DFT results

At the DFT (PBE) level, RuCoSi4 (space group P4/mmm) (at 4 GPa) shows a lattice constant a of 3.706 Å, a lattice constant c of 5.940 Å, a density of 5.542 g/cm³, a mean distance to the nearest neighbour of 2.319 Å, a shortest distance from Ru to its first shell of neighbours of 2.464 Å and a longest distance from Ru to its first shell of neighbours of 2.464 Å.